First-principles data

[r2SCAN+rVV10] amorphous SiOₓ with x = 1.75 (modelled as Si40O70), reaction Si-Si + HBr → Si-Br + H-Si of one molecule with one Si-Si bond, at one 2.37 Å bond picked for a low transition state, with the attacked Si bonded to 3 O and 1 Si, and the leaving Si to 3 O and 1 Si at angles of 107°, 110° and 112° to the bond, in the product (remark: the glass is a bond-switching model): q_Bader(attacked Si) = 3.14 e, Bader charge on the leaving Si atom = 3.13 e, Bader charge on the Br atom of the molecule = -0.69 e, Bader charge q(H) of the transferred atom = -0.68 e